DFT results

We ran DFT (PBEsol) on CaZr2NbIn2 in P4/mmm and found that its ΔE_f is -0.3 eV per atom.
When Fe2OsBe2Si3 in P4/mmm, tetragonal is calculated with r2SCAN meta-GGA, the ΔE_f is -0.3 eV per atom.
When As2O2S in P1 is calculated with r²SCAN+rVV10, the ΔE_f is -0.9 eV per atom.
We ran r2SCAN meta-GGA on K2AuAl3Te6 in C2/c, monoclinic and found that its ΔE_f is -0.8 eV per atom.
When Zn7O6S in R3, rhombohedral is calculated with r2SCAN meta-GGA, the ΔE_f is -1.5 eV per atom.
When Cu2GaRhO4 in P-3m1, trigonal is calculated with r²SCAN+U, the ΔE_f is -1.2 eV per atom.
When Be2SiAs2Te in I-4m2, tetragonal is calculated with r²SCAN+rVV10, the ΔE_f is -0.3 eV per atom.
When PtAl4 in C2/m, monoclinic is calculated with r2SCAN meta-GGA, the ΔE_f is -0.5 eV per atom.
When Si6As8Se3 in P31m, trigonal is calculated with r²SCAN+D4, the ΔE_f is -0.1 eV per atom.
We ran r2SCAN meta-GGA on Al3O3(PO4) in R3m, rhombohedral and found that its ΔE_f is -3.0 eV per atom.
When TiBr2 in P63/mmc is calculated with optB86b-vdW, the ΔE_f is -1.2 eV per atom. Experiment gives TiBr2 (P-3m1) a formation enthalpy of -402 kJ/mol (298.15 K).
We ran r²SCANh on CsLuGeO4 in Pna21, orthorhombic and found that its ΔE_f is -2.6 eV per atom.